According to PBEsol+U+V, alpha-AgF2 [Pbca] (element: Ag) has a mean Hubbard parameter U from linear-response calculations of 6.81 eV, an average intersite interaction V with the ligands from linear-response theory of 1.03 eV and a fraction of d character at the top of the valence band in PBEsol+U+V of 25 %.
According to PBEsol+U+V, rhombohedral YCr(BO3)2 [R-3] (element: Cr) has a mean Hubbard parameter U from linear-response calculations of 6.61 eV, an average intersite interaction V with the ligands from linear-response theory of 1.12 eV and a fraction of d character at the top of the valence band in PBEsol+U+V of 9 %.